Simulation summary

Task: estimate the PET-MAD-S 1.6 (machine-learned potential) result for La₂GaAl₂Sb (space group No. 187).
Answer: bulk modulus 67 GPa

Q: What does PBEsol give for CoPdCu₄Zn₆ (space group No. 139)?
A: The formation energy is -0.1 eV per atom.

Task: estimate the PBEsol result for Mg2AsBiO6 (space group R3) (remark: without LO-TO splitting).
Answer: highest zone-center phonon 669 cm⁻¹

Q: What does PBEsol give for SrLi2Pt (space group Cmcm) (remark: without LO-TO splitting)?
A: The highest zone-center phonon is 381 cm⁻¹.

Task: estimate the HSE06 result for LiAgAl2Sn2Se8 (space group Imm2) (+1.5% uniaxial strain along [001]).
Answer: theoretical band gap 0.8 eV

Q: What does PBEsol give for WTiSi2C4 (space group P3m1) (P3m1 order with 30% unlike pairs)?
A: The formation energy is 0.1 eV per atom.

Q: What does MACE-MPA-0 (machine-learned potential) give for Nb4CoPt3Al4 (space group Pm)?
A: The bulk modulus is 194 GPa.

Task: estimate the PBEsol result for MnIn₂AlO₆ (space group No. 146).
Answer: formation energy -2.0 eV per atom

Task: estimate the LDA result for LuYIn₆ (space group No. 123) (remark: doubtful).
Answer: density of states within about 0.2 eV of the Fermi level 0.400 states/eV per atom

Task: estimate the PBEsol result for KMoOsO₆ (space group No. 149) (remark: doubtful: two programs disagree under PBEsol).
Answer: largest spin moment on one atom 0.858 μB

Task: estimate the HSE06 result for Ru₇IrNi₂ (space group No. 156).
Answer: theoretical band gap 0.0 eV

Q: What does HSE06 give for TaNb₂MoC₄ (space group No. 8) ([100]–[010] shear strain: +5.4%)?
A: The theoretical band gap is 0.0 eV.